Na3MoCl6 (sodium hexachloromolybdate(III)) in P-31c, neutral sodium vacancy (site 1 of 2), pure-element reservoirs, 40-atom supercell
functional: BEEF-vdW
remark: doubtful: it includes the strain energy of another functional's geometry
ΔEf: 3.25 eV

Ni9ZnSi2 in P4/mmm, neutral zinc vacancy, pure-element reservoirs, 48-atom supercell
functional: r2SCAN+rVV10
remark: doubtful: it includes the strain energy of another functional's geometry
ΔEf: 2.58 eV

Nb2PtGa3 in P6_3/mmc, neutral niobium vacancy, pure-element reservoirs, 36-atom supercell
functional: r2SCAN+rVV10
ΔEf: 2.99 eV

Au5In in P2/m, neutral indium on the gold site (site 2 of 3), 36-atom supercell, Au-rich conditions
functional: r2SCAN
ΔEf: 0.22 eV

Ta2NbRu in Fm-3m, neutral Ta vacancy, 32-atom cell, from the pure elements
functional: r2SCAN
ΔEf: 4.01 eV

Hf8C3N3S2 in P-3m1, neutral N vacancy (site 1 of 2), 48-atom cell, from the pure elements
functional: HSE06
remark: doubtful: it includes the strain energy of another functional's geometry
ΔEf: 3.26 eV

LaAlGeO5 in C2/c, neutral O vacancy (next to 2 Al), 32-atom cell, from the pure elements
functional: PBEsol
ΔEf: 6.47 eV

CsAu3S2 in P-3m1, neutral gold on the sulfur site, pure-element reservoirs, 36-atom supercell
functional: MACE-MPA-0 (machine-learned potential)
ΔEf: 1.68 eV

TaMo3 in P4/mmm, neutral molybdenum vacancy (site 3 of 4), 32-atom supercell, Mo-rich conditions
functional: MACE-MPA-0 (machine-learned potential)
ΔEf: 3.48 eV

FeIrGa in P-62m, neutral iridium on the gallium site, pure-element reservoirs, 27-atom supercell
functional: r2SCAN+rVV10
remark: doubtful: it includes the strain energy of another functional's geometry
ΔEf: 1.02 eV

LaPt6Ga4 in P-6m2, neutral lanthanum on the gallium site (9-fold site), pure-element reservoirs, 33-atom supercell
functional: r2SCAN
remark: doubtful: the cell, or its vacuum, may be too small for this result
ΔEf: 1.30 eV

Hf2TiSi2 in P4/mbm, neutral titanium on the hafnium site, pure-element reservoirs, 30-atom supercell
functional: vdW-DF2
remark: doubtful: it includes the strain energy of another functional's geometry
ΔEf: -0.02 eV

NbV2 in Fd-3m, neutral niobium on the vanadium site, 24-atom supercell, Nb-rich conditions
functional: HSE06
remark: doubtful: it includes the strain energy of another functional's geometry
ΔEf: 0.05 eV

Ag2Al5 in I4/mmm, neutral aluminum vacancy (next to 8 Ag and 4 Al), 35-atom supercell, Ag-rich conditions
functional: r2SCAN
remark: doubtful
ΔEf: 0.02 eV

WMoRh2Co4 in Amm2, neutral cobalt on the tungsten site, pure-element reservoirs, 32-atom supercell
functional: r2SCAN
ΔEf: 0.68 eV

Ca6AuAg in I4/mmm, neutral calcium vacancy (13-fold site), pure-element reservoirs, 32-atom supercell
functional: PBEsol
remark: doubtful: it relaxed to a cell whose proportions differ from the given one's by over 8%
ΔEf: 1.45 eV

Ga4PAs3 in P3m1, neutral As vacancy (site 1 of 6), 48-atom cell, from the pure elements
functional: HSE06
remark: doubtful: it includes the strain energy of another functional's geometry
ΔEf: 3.76 eV

Cs3K2AuAs2 in R-3m, neutral interstitial argon, pure-element reservoirs, 32-atom supercell
functional: PBEsol
ΔEf: 1.48 eV

NbWMo2 in Fm-3m, neutral niobium vacancy, pure-element reservoirs, 32-atom supercell
functional: r2SCAN+SOC
ΔEf: 4.37 eV

Sc3In2AlN6 in Pmm2, neutral aluminum on the indium site (site 2 of 2), pure-element reservoirs, 48-atom supercell
functional: BEEF-vdW
remark: doubtful: it includes the strain energy of another functional's geometry
ΔEf: -2.60 eV

In2GaBP4 in Pm, neutral gallium on the indium site (site 1 of 2), pure-element reservoirs, 32-atom supercell
functional: r2SCAN+D4
ΔEf: -0.56 eV

Ni4AgIn in F-43m, neutral indium vacancy, pure-element reservoirs, 24-atom supercell
functional: r2SCAN
remark: not the ground state; doubtful
ΔEf: 2.57 eV

Au6Ag2Ge in Cmmm, neutral silver on the gold site (next to 2 Ag, 7 Au and 2 Ge), pure-element reservoirs, 27-atom supercell
functional: TM
remark: doubtful: it includes the strain energy of another functional's geometry
ΔEf: -0.04 eV

Zr3AlO in Cmcm, neutral Al interstitial, 30-atom cell, from the pure elements
functional: r2SCAN
ΔEf: 3.52 eV

Ag2CuTiS4 in I-42m, neutral silver vacancy, pure-element reservoirs, 40-atom supercell
functional: r2SCAN+D3(BJ)-ATM
ΔEf: 1.31 eV

SiAs (silicon monoarsenide), neutral silicon vacancy (site 2 of 3) in a sheet, 36-atom supercell, As-rich conditions
functional: HSE06
remark: doubtful: it includes the strain energy of another functional's geometry
ΔEf: 2.14 eV

Zr4InTe8 in R-3m, neutral N interstitial, 26-atom cell, from the pure elements
functional: BEEF-vdW
remark: doubtful: it includes the strain energy of another functional's geometry
ΔEf: 0.00 eV

CdZn5Te6 in R3, neutral tellurium vacancy (site 1 of 4), pure-element reservoirs, 24-atom supercell
functional: r2SCAN
ΔEf: 2.92 eV

BiTe2 in C2/m, neutral Te vacancy (site 1 of 4), 36-atom cell, Te-rich
functional: MACE-MPA-0+D3(BJ) (machine-learned potential)
ΔEf: 1.45 eV

CdZn5SeTe5 in Cm, neutral native selenium interstitial, pure-element reservoirs, 36-atom supercell
functional: WC
remark: doubtful: it includes the strain energy of another functional's geometry
ΔEf: 1.07 eV

Nb11W5 in Pm-3m, neutral niobium vacancy (next to 3 Nb and 5 W), 32-atom supercell, W-rich conditions
functional: PET-OMAD-S (machine-learned potential)
ΔEf: 3.70 eV

SrAu2ZnSn in I-4m2, neutral tin vacancy, pure-element reservoirs, 25-atom supercell
functional: HSE06
remark: doubtful: it includes the strain energy of another functional's geometry
ΔEf: 1.27 eV